DFT results

We ran HSE06-D3(BJ)//r²SCAN+rVV10 on pentakis(dimethylamido)tantalum adsorbed on a full inhibitor layer of bis(dimethylamino)dimethylsilane (bound by SiMe2(NMe2)2 + H* → SiC4H12N* + C2H7N; 2.1 per nm²), less one molecule per cell, on amorphous SiO2 with 4.1 OH per nm² (1.45 nm² cell) (remark: not checked against measurements; one patch of a glass that a learned potential made; the reference layer relaxed to a lower form; the slab has a lower form) and found that its molecular adsorption energy, E(surface + molecule) − E(surface) − E(molecule) is -0.96 eV.